Compound	Space group	Method	Energy of mixing ΔE_mix (reference states: Cu2HgGeS4 and Cu2HgGeTe4, both in space group Pmn21) [meV per atom]
Cu2GeHgS2Te2	Pmn2_1	DFT (r2SCAN)	35.98
Cu4Ge2Hg2STe7	P1	DFT (r2SCAN)	12.75